{"compound": "CsDySb2Te5", "space_group": "Pnma, No. 62", "system": "(101) slab", "method": "DFT (r2SCAN)", "surface formation energy [J/m^2]": 0.3}
{"compound": "Ag2BeSnTe4", "space_group": "I-4, No. 82", "method": "HSE06+D3", "theoretical lowest direct bandgap [eV]": 1.35, "volumetric mass density [g/cm^3]": 6.19, "energy relative to competing phases [meV atom⁻¹]": 45}
{"compound": "LiCuSb2Te4", "space_group": "R3m", "method": "DFT (r2SCAN)", "formation energy from the elements [eV atom⁻¹]": -0.3}
{"compound": "FePt12O16", "space_group": "Fm-3, No. 202", "method": "r2SCAN+U", "shear modulus [GPa]": 67, "Young's modulus (Y) [GPa]": 184}